First-principles data

| Crystal | System | Method | Remark | Binding energy before reaction (negative if bound) [eV] | Reaction energy from separated reactants to separated products [eV] | Energy change from the separated reactants to the separated products, at the energetically preferred site found [eV] | Reaction energy from separated reactants to adsorbed products, before desorption [eV] | Energy cost of desorbing the gaseous product from the surface [eV] |
|---|---|---|---|---|---|---|---|---|
| β-Si₃N₄(0001) bearing 6.0 NH₂ groups and 6.0 NH groups per nm² | reaction N-Hf(NH2)(NEtMe)2* + NH3 → N-Hf(NH2)2(NEtMe)* + HNEtMe (co-reactant's ligand exchange; following N-H* + Hf(NEtMe)4 → N-Hf(NEtMe)3* + HNEtMe and then N-Hf(NEtMe)3* + NH3 → N-Hf(NH2)(NEtMe)2* + HNEtMe; the grafted Hf is bonded to one NH and one NH2 of the surface), 1.50 nm² supercell | RPBE//r2SCAN+rVV10 | not checked against measurements | -0.06 | -0.51 | -0.24 | 0.09 | -0.60 |